Simulation summary

PbIr (#221)
functional: PET-OMAD-S (machine-learned potential)
energy relative to the P6/mmm structure: 238.0 meV/atom